{"formula": "BaGe2RhSn", "sg": "I4mm, no. 107", "xc": "DFT-PBEsol", "(ρλ)_ab [10⁻¹⁶ Ω m²]": 22.60, "product of resistivity and electron mean free path along the c direction [10⁻¹⁶ Ω m²]": 17.42, "ν_VRH": 0.291, "isotropic aggregate VP [km s⁻¹]": 4.282, "aggregate shear-wave velocity VS [km s⁻¹]": 2.324, "Debye temperature from elastic constants [K]": 274.0}